Within r2SCAN, interstitial N paired with Ti substituting for Ru in ruthenium metal (P6_3/mmc, no. 194) (supercell size: 96 sites) is found to have a pair separation r(Ti–N) for the most stable structure identified of 1.98 angstrom.